First-principles data

crystal & space group & method & remark & mixing energy relative to NaBa$_4$Ta$_3$O$_{12}$ and NaSr$_4$Ta$_3$O$_{12}$ in the Im$\bar{3}$m structure [meV atom⁻¹] \\
\hline
Ta$_3$Sr$_2$Ba$_2$NaO$_{12}$ & #69 & MACE-MPA-0 (machine-learned potential) & doubtful: the cell and its end members may not have kept one structure & 2.291 \\
NaBa3SrTa3O12 & R-3m & r²SCAN+rVV10 & doubtful: the cell and its end members may not have kept one structure & 1.968 \\